Calculated properties

Task: estimate the PBE result for covellite copper(II) sulphide.
Answer: density of states within about 0.4 eV of the Fermi level 0.330 states/eV per atom

Q: What does r2SCAN+D3(BJ) give for a P_O center (4-fold site) in A-lanthanum sesquioxide (substitution level 1/18)?
A: The net spin moment of the cell is 1 μB and the largest spin moment on one atom is 0.451 μB.

Q: What does PBE give for α-cristobalite-like carbon dioxide (100) (space group #92) (film 4.1 angstroms in thickness)?
A: The surface energy is -1.0 J/m².

Q: What does LDA give for SnIn3Cu2Au2 (space group #156) (remark: doubtful: it includes the strain energy of another functional's geometry)?
A: The formation energy is -0.1 eV per atom.

Q: What does optB88-vdW give for a 2D sheet of ZrAsBr (space group #156) (number of layers: 1) (remark: doubtful)?
A: The electron effective mass is 3.56 electron masses.

Q: What does PET-OMat-S (machine-learned potential) give for a neutral C vacancy in Nb3C2I (space group P-3m1) (24-atom cell, from the pure elements)?
A: The formation energy is 1.4 eV.

Task: estimate the LDA result for the (100) surface of LiNiO2 (space group C2/m) (9.5 Å film).
Answer: ionization energy 6.5 eV

Task: estimate the MACE-MPA-0 (machine-learned potential) result for NbHfCN (space group #156).
Answer: bulk modulus 270 GPa

Q: What does PET-OMAD-S+D3(BJ) (machine-learned potential) give for MoW2Si6 (001) (space group #21) (film 13.2 angstroms in thickness)?
A: The surface energy is 2.8 J/m².

Q: What does PBE give for a V_P^0 center (next to 3 Mo and 3 Ta) in MoWTaP3 (space group #156) (24 atoms per supercell, pure elements as reference) (remark: doubtful: it includes the strain energy of another functional's geometry)?
A: The formation energy is 3.3 eV.

Task: estimate the PBEsol+D3(BJ) result for Sn substituting for Bi (3-fold site) in β-BiI (space group C2/m) (1 in 12).
Answer: calculated gap between filled and empty levels 0.000 eV

Q: What does PBE+D3(BJ) give for the (001) surface of SnGe (space group Pmma) (12.5 Å film, hydrogen-capped) (remark: doubtful)?
A: The density of states within about 0.2 eV of the Fermi level is 0.051 states/eV per atom.